We ran DFT-HSE06 on GeLaO7SiY (P1, no. 1) (ε_biax = +2.4% in the (010) plane) and found that its calculated direct gap Eg,dir is 6.076 eV.